| crystal | space group | theory | hole conductivity effective mass (directional harmonic mean) [m_0] | Voigt–Reuss–Hill shear modulus [GPa] | isotropic Young's modulus in the Voigt–Reuss–Hill (VRH) scheme [GPa] | stiffness matrix element C11 [GPa] | stiffness matrix element C12 [GPa] |
|---|---|---|---|---|---|---|---|
| rhombohedral Mg5Se4Te | R3m | DFT-PBEsol | 0.490 | 14.12 | 38.33 | 68.23 | 34.74 |